DFT results

orthorhombic Sc2AlInN4 in Fmmm, No. 69 by PET-OMat-S (machine-learned potential) → shear modulus (Hill average) 121.8 GPa, Young's modulus (Hill average) 302.9 GPa, highest zone-centre vibration of the computed cell 661.8 cm⁻¹, energy relative to the Pmm2 order 6.927 meV/atom, Poisson's ratio (Hill average) 0.244, longitudinal speed of sound in a polycrystal 8.216 km/s
FeCoSi4 in R-3m, -2.4% uniaxial strain along [1-100] by vdW-DF → density of states within about 0.2 eV of the Fermi level 0.647 states/eV per atom, energy relative to the unstrained cell 2.421 meV/atom, uniaxial stress, positive in tension -2.447 GPa
moly disulfide (MoS2), ultrathin sheet by DFT (PBE) → lowest optical phonon at the zone centre (negative if imaginary) 276.6 cm⁻¹
tetragonal Ag2NiSn in P4/nmm, No. 129, +3% biaxial strain in the (110) plane, other dimensions held by DFT (PBEsol) → mean distance to the nearest neighbour 2.738 Å, shortest distance from Ni to its first shell of neighbours 2.630 Å, longest distance from Ni to its first shell of neighbours 3.025 Å
trigonal YScInN3 in P3m1, No. 156, -3% uniaxial strain along [0001], other dimensions held by DFT-LDA → hole mass (harmonic mean over directions) 0.589 m_e
monoclinic CoPt4Pd3Si8 in Pm, No. 6 by SCAN (remark: doubtful: it includes the strain energy of another functional's geometry) → energy of formation -0.68 eV per atom
monoclinic CoGe2NiSi4 in Pm, No. 6 by MS2 → density of states within about 0.2 eV of the Fermi level 0.365 states/eV per atom
cubic Pb3WS6 in Fm-3m, No. 225 by PET-OMat-S (machine-learned potential) → lowest optical phonon at the zone centre (negative if imaginary) -175.6 cm⁻¹
tetragonal Sn2ZrTiO6 in P4mm, No. 99 by MACE-MPA-0 (machine-learned potential) (remark: doubtful: it relaxed to a cell whose proportions differ from the given one's by over 8%) → volume 15.0 Å³ per atom
TiSiO4 in P63mc by LDA+U → mean electron mass 3.25 electron masses
Mo3SnSe8, sheet by DFT (r2SCAN) → density of states within about 0.2 eV of the Fermi level 0.287 states/eV per atom
orthorhombic ordered W0.75Mo0.25S2 in Imm2, No. 44, +0.75% biaxial strain in the (010) plane by GFN1-xTB (tight binding) → volume 17.4 Å³ per atom
orthorhombic TlHg3O2 in Pmma, No. 51 by MACE-MPA-0 (machine-learned potential) (remark: doubtful: it relaxed to a cell whose proportions differ from the given one's by over 8%) → energy of formation -0.14 eV per atom
cubic CaMg3 in Fm-3m, No. 225 by DFT (r2SCAN) → density 1.812 g/cm³, mean distance to the nearest neighbour 3.228 Å, lattice constant a 7.454 Å, mean distance from the Mg site to its 12 nearest neighbours 3.394 Å
RhCo2Ni in P4/mmm by PET-OMat-S (machine-learned potential) → lowest optical phonon at the zone centre (negative if imaginary) 131.8 cm⁻¹
Ti2CuAl in Cmmm, +1.2% uniaxial strain along [100] by DFT (r2SCAN) → lattice constant a 5.464 Å, lattice constant b 7.691 Å, lattice constant c 2.884 Å, density 5.105 g/cm³, mean distance to the nearest neighbour 2.732 Å, shortest distance from Ti to its first shell of neighbours 2.732 Å
hexagonal Sc2AgSiN4 in P-6m2, No. 187 by PET-MAD-S 1.6 (machine-learned potential) (remark: without LO-TO splitting) → top optical phonon 754 cm⁻¹
rhombohedral NiSnAs2 in R3m, No. 160, +2% uniaxial strain along [11-20] by DFT (PBE) → density of states within about 0.2 eV of the Fermi level 0.640 states/eV per atom, mean Fermi velocity 5.081 10⁵ m/s, energy relative to the unstrained cell 1.466 meV/atom, uniaxial stress, positive in tension 0.928 GPa
trigonal ferric orthophosphate, -1.5% biaxial strain in the (11-20) plane by DFT (PBEsol) (remark: not the ground state; doubtful) → mean electron mass 8.45 electron masses
CaCl2-type calcium dibromide in Pnnm, No. 58, +1% uniaxial strain along [010] by GLLB-SC → hole mass (harmonic mean over directions) 0.987 m_e
trigonal In3AlGa2N6 in P31m, No. 157 by DFT (PBE) → hole mass (harmonic mean over directions) 0.285 m_e
tetragonal Sr2HfMnO6 in P4/mmm, No. 123, started as P4/mmm by DFT (PBEsol) (remark: not the ground state) → volume 12.5 Å³ per atom
rhombohedral Rb2TeCl3Br3 in R3m, No. 160 by DFT (PBEsol) (remark: doubtful) → mean electron mass 0.46 electron masses
VTi3Si4 in Pmmm, -0.5% biaxial strain in the (001) plane by DFT (PBE) → density of states within about 0.2 eV of the Fermi level 0.620 states/eV per atom
orthorhombic TiGeSi2O8 in Immm, No. 71, -1% biaxial strain in the (100) plane by rSCAN (remark: doubtful: the result may have an error that comes from the set-up or the analysis) → mean in-plane stress, positive in tension -4.540 GPa
tetragonal MgZr2N3Cl in P4/mmm, No. 123 by BLYP → energy of formation -1.66 eV per atom
monoclinic ordered Ge0.25Si0.75O2 in C2/m, No. 12 by GW (G₀W₀@PBEsol) → computed band gap 6.77 eV
trigonal Cd6S4SeTe in P3m1, No. 156 by DFT (PBEsol) → volume 26.7 Å³ per atom
NaAg2 in Fd-3m by vdW-DF-cx → lowest optical phonon at the zone centre (negative if imaginary) 48.25 cm⁻¹
trigonal W2Si3C5 in P3m1, No. 156 by DFT (PBEsol) → computed band gap 0.00 eV
tetragonal KNa2PS4 in I-42m, No. 121, on the lattice of KAg2PS4 by DFT (PBE) → mean distance to the nearest neighbour 2.332 Å, mean distance from the Na site to its 4 nearest neighbours 2.622 Å
monoclinic CoNiAl2 in P21, No. 4, -1% uniaxial strain along [100] by AM05 → density of states within about 0.2 eV of the Fermi level 0.757 states/eV per atom